Formula; Symmetry; Case; Functional; Surface energy per unit area [J m-2]
Cu₂CaO₄; I4₁/a; (211) face; r²SCAN+U; 1.39
MnPd2; Pnma; (210) surface; r2SCAN; 1.53
ReTa₂B₂; P4/mbm; (110) face; r2SCAN; 3.47
Ag₃LiO₄; Cmmm; (001) face; r2SCAN; 0.69